CoFeB [Fmmm, No. 69] | r2SCAN + spin-orbit coupling | local orbital moment on Fe for spin quantisation along the a axis: 0.037 μ_B | local orbital moment on B for spin quantisation along the a axis: -0.002 μ_B | orbital magnetic moment of iron with spins along c: 0.045 μ_B | orbital magnetic moment of boron with spins along c: -0.001 μ_B
Ca4YO(BO3)3 [Cm], at 300 K | r2SCAN | percent 4-phonon contribution to τ⁻¹ of heat-carrying phonons: 24 | Wigner coherence term as a percentage of total κL: 30
YbB6 [Pm-3m, No. 221] | HSE06 + spin-orbit coupling | Seebeck coefficient S of the undoped material at 300 K: -38 μV K⁻¹ | Seebeck coefficient S of the undoped material at 600 K: -54 μV K⁻¹ | Seebeck coefficient S of the undoped material at 900 K: -74 μV K⁻¹
Ti2BaO5 [Pnma, No. 62], promethium at the barium position, in the growth regime where the defect forms most readily | r2SCAN with HSE06 band edges (remark: further charges may be stable) | defect formation energy ΔHD,q (q = +1, EF = EV): -3.18 eV | defect formation energy ΔHD,q (q = 0, EF = EV): 0.85 eV
D019 GaMn3, neutral vacancy on the gallium sublattice, Ga-rich limit | r2SCAN (remark: ends as Mn on Ga's site, 4.8 Å from a vacancy of Mn) | defect formation energy: 1.73 eV
RbAu2Tl2 [C2/m], 197Au Mössbauer spectrum | r2SCAN | gold quadrupole splitting Δ: 2.25 mm/s | EFG tensor eigenvalue Vzz for Au: 21.1 ×10²¹ V/m² | asymmetry parameter of the electric field gradient at Au: 0.19
Mn2ZnF6 [Pnnm, No. 58] | r2SCAN + spin-orbit coupling | magnetocrystalline anisotropy energy: 0.0046 meV per magnetic atom
PuCeNa2Se4 [P2/m, No. 10] | r2SCAN+rVV10 | average Bader volume per Na atom: 9.7 Å³ | average Bader volume per Ce atom: 21.0 Å³ | average Bader volume per Pu atom: 21.6 Å³ | average Bader volume per Se atom: 38.2 Å³
NpHgPb2O6 [R3, No. 146] | r2SCAN | EFG tensor eigenvalue Vzz for Hg: 9.36 ×10²¹ V/m² | asymmetry parameter of the electric field gradient at Hg: 0.00 | magnitude of the Hg quadrupole coupling constant: 87.6 MHz | highest Hg NQR frequency: 43.8 MHz
Sc2TeS2 [Immm, No. 71] | r2SCAN+rVV10 | a-axis thermal pressure coefficient at 300 K: 1.4 MPa/K | ∂Pb/∂T at constant strain at 300 K: 1.4 MPa/K | temperature derivative of thermal pressure in the c direction at 300 K: 1.4 MPa/K
Ir2SnTe6 [C2/m, No. 12], 193Ir Mössbauer spectroscopy | r2SCAN+rVV10 | iridium quadrupole splitting Δ: -2.01 mm/s | EFG tensor eigenvalue Vzz for Ir: -11.7 ×10²¹ V/m² | asymmetry parameter of the electric field gradient at Ir: 0.85
FeMn2O4 [C2/c, No. 15] | r2SCAN+U | Pugh's ratio B/G: 2.89 | vl: 7.00 km s⁻¹ | speed of sound (transverse waves): 3.41 km s⁻¹ | mean acoustic wave velocity: 3.83 km s⁻¹ | Debye characteristic temperature: 510 K | minimum phonon thermal conductivity: 1.5 W m-1 K-1